Simulation summary

| formula | space group | functional | εs |
|---|---|---|---|
| MgMnF5 | P-1 | r²SCAN+U and HSE06 | 5.7 |
| Pd₂SrF₈ | C2/m | r²SCAN and HSE06 | 6.2 |
| Bi4GeTe6S | P-3m1 | r²SCAN and r²SCAN+rVV10 | 165.0 |
| ZnCuF₅ | P2₁/c | r²SCAN and HSE06 | 9.0 |
| Sr₆ScAlB₆O₁₈ | R3̄ | r2SCAN | 10.1 |
| Cd₂MgO₃ | Cmc2₁ | r2SCAN | 8.7 |
| NdTeCl | P4/nmm | r²SCAN and r²SCAN+rVV10 | 16.4 |
| KGe₃TaO₉ | P6̄c2 | r2SCAN | 9.6 |
| FeBi₂F₈ | C2/m | r²SCAN+U and HSE06 | 18.3 |
| Ba₃B₆O₁₁F₂ | P2₁ | r2SCAN | 8.7 |
| Mo₄La₃O₁₆F | P1̄ | r2SCAN | 12.8 |
| CuSm₂RbSe₄ | Cmcm | r²SCAN and r²SCAN+rVV10 | 14.6 |
| Ce2SeF4 | R-3m | r²SCAN+U and HSE06 | 17.7 |
| Sc₂BiSbO₈ | Cmmm | r2SCAN | 15.3 |
| SnCrSbO₆ | P4₂nm | r²SCAN+U and HSE06 | 10.5 |
| fluoro-tremolite Mg₅Ca₂Si₈O₂₂F₂ | - | r2SCAN | 6.3 |
| Ga₂SiTe | I4̄2d | r²SCAN and r²SCAN+rVV10 | 14.5 |
| Al₂BaSe₄ | Cccm | r²SCAN and r²SCAN+rVV10 | 8.0 |
| cesium cyclopentadienide (C₅H₅Cs) | Pnma | r²SCAN and r²SCAN+rVV10 | 4.1 |
| YBi2O4Cl | P4/mmm | r2SCAN | 24.2 |
| škáchaite (CaCoC₂O₆) | - | r²SCAN+U and HSE06 | 7.9 |
| vaterite-type erbium orthoborate | C2/c | r2SCAN | 11.7 |
| CoBr₂·2H₂O | C2/m | r²SCAN+U+rVV10 and PBEsol+U | 8.6 |
| rubidium rhodizonate (RbC₃O₃) | C2/m | r2SCAN | 8.1 |